r2SCAN gives AlNi₂Y₂ (space group Immm) a volume of 19 Å³ per atom.

PET-OMat-S (machine-learned potential) predicts that Cu₂PdCoN (space group P4/mmm) has a volume of 11 Å³ per atom.